First-principles data

MACE-MPA-0 (machine-learned potential) gives chalcopyrite InGaP₂ a formation energy per atom of -0.3 eV per atom.

SG4 predicts that ScAu₄ in I4/m has an electronic density of states near the Fermi level (within about 0.2 eV) of 0.272 states/eV per atom.

WC gives PdNi₄AlP in P4/mmm an electronic density of states near the Fermi level (within about 0.2 eV) of 0.188 states/eV per atom.

GFN1-xTB (tight binding) predicts that WMoS₃Se in P3m1 (+1.2% [0001] uniaxial strain) (remark: doubtful: it relaxed to a cell whose proportions differ from the given one's by over 8%; without LO-TO splitting) has a top zone-centre optical mode of 420 cm^-1.